Simulation summary

formula  space group  case  theory  remark  result
hydroxylated (101) surface of α-cristobalite SiO₂, 4.9 OH nm⁻², all single silanols  -  reaction O-H* + SiMe2(NMe2)2 → O-SiMe2(NMe2)* + HNMe2 (first ligand exchange), 1.63 nm² cell  ωB97M-V//r2SCAN+rVV10  not checked against measurements; the by-product is still bonded  E(adsorbed products) − E(separated reactants), before desorption -0.53 eV
amorphous InGaZnO4 of low density (5.53 g/cm³)  -  O atom (neighbours Zn at 1.90 Å (which has 4 O), Zn at 1.96 Å (4 O), Zn at 1.98 Å (4 O), Zn at 2.05 Å (5 O); 2.6 Å from the defect) at interstitial H (charge -1; as H on metal; nearest metals Zn at 1.6 Å, Zn at 1.7 Å, Zn at 2.5 Å, Zn at 2.9 Å and Zn at 3.1 Å)  r²SCAN  not checked against measurements; a learned potential made the glass; usually not the lowest form at this charge; includes a lasting rearrangement of the glass; without the cell's charged background, about 0.2 eV higher per unit of positive charge; with the core hole its sign may differ  initial-state O 1s core-level binding energy shift relative to the O average in the defect-free film -0.39 eV; ΔE_B(O 1s, initial state) with respect to the same site in the defect-free cell -0.78 eV
silicon-I  -  scandium interstitial, charge +2, spin 1/2, about C3v symmetry, nucleus: Sc with 10 Si at 2.49 to 2.83 Å, part of the defect and with the most spin  r2SCAN on HSE06 geometries  transition-metal guests' couplings missed their lab check; the orbital term is left out, and may be large  ⁴⁵Sc isotropic hfc constant 14.1 MHz; (A_∥ − a_iso)/2 for the ⁴⁵Sc nucleus 10.5 MHz
ruthenium  Fm-3m  interstitial hydrogen at an intrinsic stacking fault on the (111) plane, relative to its lowest site in the bulk  r2SCAN (VASP)  not checked against measurements  site energy at 0.0 Å from the fault center with 6 Ru neighbors 0.299 eV; site energy at 2.2 Å from the fault center with 6 Ru neighbors 0.147 eV; site energy at 2.7 Å from the fault center with 4 Ru neighbors 0.458 eV; site energy at 4.3 Å from the fault center with 6 Ru neighbors 0.018 eV; site energy at 9.2 Å from the fault center with 4 Ru neighbors 0.333 eV
amorphous HfO₂ with 6.7 OH/nm²  -  reaction O-H* + HfCp2Me2 → O-Hf(C5H5)2Me* + CH4 (HfCp2Me2 = bis(cyclopentadienyl)dimethylhafnium) at a full inhibitor layer of butanethiol (bound by BuSH + OH* → C4H9S* + H2O; 3.3 per nm²), 1.19 nm² cell, gas at 10 Pa  transition-state theory on HSE06-D3(BJ)//r2SCAN+rVV10  not checked against measurements; a spectator ligand has slipped on or left its metal; a surface atom is drawn up, over an unknown barrier; an unconfirmed saddle; one patch of a glass that a learned potential made; the separated products may be too high; with estimated vibrations  log10(r_net / s⁻¹) per site at 150 °C, competing reactions neglected -22.5; log10(r_net / s⁻¹) per site at 250 °C, competing reactions neglected -18.7; log10(r_net / s⁻¹) per site at 350 °C, competing reactions neglected -16.1
the aqueous cleavage of the Si-Si bond of SiH-Si at a corner of a ten-atom cage cut from silicon and capped with H, as on a (111) face (a cluster model of silicon) by F⁻  -  3 further explicit waters, etchant at 1 mol/L, associative path  ωB97M-V/C-PCM//B3LYP-D4  this method missed its lab check  free energy of the pre-reaction complex with respect to the isolated reactants at 25 °C 41.6 kJ/mol; Gibbs free energy of the first transition state (Si-F bond formation) relative to the separated reactants at 25 °C 68.5 kJ/mol; Gibbs free energy of the first intermediate (adduct) relative to the separated reactants at 25 °C 52.1 kJ/mol; Gibbs energy of the 2nd intermediate with respect to the infinitely separated reactants at 25 °C (bond ruptured, new group attached to the centre) 86.2 kJ/mol; relative free energy ΔG of the bond-cleaved intermediate Int3 bearing a new group on the centre at 25 °C (separated reactants taken as zero) 89.8 kJ/mol; G(TS4) − G(separated reactants) for H transfer at 25 °C 96.7 kJ/mol
clean (110) surface of molybdenum  -  surface Mo atom (bonded to 10 Mo, and to In of the adsorbate; 0.1 Å below the adsorbate-free surface's top heavy atom; one of 2 alike) beside the adsorbed product of the step InMe3 → InMe2* + Me*, coverage 0.89 per nm²  RPBE ΔSCF on r2SCAN+rVV10 geometries  its lab check passed, but had no case like this; the product may have lower forms  E_B(Mo 3d5/2) (E_F = 0, calibrated to one experimental line) 227.52 eV; ΔE_B(Mo 3d5/2) relative to the substrate line -0.38 eV
iridium monosilicide(1 0 1) surface  Pnma  outer planes as cut: Ir2/Ir2/Si/Si at depths of 0.0/1.7/1.9/2.5 Å, axes: 5.6 × 3.3 × 6.3 Å  optB88-vdW//rev-vdW-DF2  not checked against measurements  surface formation energy (at mid-range chemical potentials) 4.0 J/m²
polar orthorhombic ZrO₂ (space group 29) with cation-site Sc at 6.25% and compensating O vacancies on 1.56% of the O sublattice  -  (001) film at -3% biaxial strain, one quasi-random Zr30Sc2O63 cell, uniform polarization reversal with oxygen crossing the cation planes, through Pbcm  HSE06 on r2SCAN+rVV10 geometries  -  computed VBM–CBM gap (at the transition state) 4.7 eV
amorphous Si₃N₄ with 4.3×10¹⁴ cm⁻² NH₂ and 4.3×10¹⁴ cm⁻² NH  -  reaction [C5H7O2]* + Ru(dmbd)(CO)3 → [C5H7O2]Ru(dmbd)(CO)2* + CO (Ru(dmbd)(CO)3 = tricarbonyl(2,3-dimethylbutadiene)ruthenium) at a full inhibitor layer of acetylacetone (enol) (bound by Hacac + NH2* → C5H7O2* + NH3; 3.4 per nm²), 1.16 nm² cell, gas at 10 Pa  transition-state theory on r2SCAN+rVV10  not checked against measurements; its edge-sharing tetrahedra may be unusually reactive; one patch of a glass that a learned potential made; the slab has a lower form; with estimated vibrations  Arrhenius-form activation energy for release of the gaseous product from the surface at 250 °C 0.21 eV; log10 of the product desorption prefactor in s⁻¹ (250 °C) 12.6; log10 of the desorption rate constant of the gaseous product in s⁻¹ at 250 °C 10.6